Task: estimate the DD-PBE0 on HSE06 geometries result for Y on Zr's site in monoclinic ZrO2 in P21/c (charge +1, spin 1, about C1 symmetry, nucleus: Zr with 7 O at 2.09 to 2.17 Å, 2.17 Å from the atom with the most spin) (remark: a lower, rearranged state exists; the isotropic part is numerically unsure by about 3 MHz; the isotropic part lacks core polarization).
Answer: isotropic ⁹¹Zr hyperfine coupling a 11.6 MHz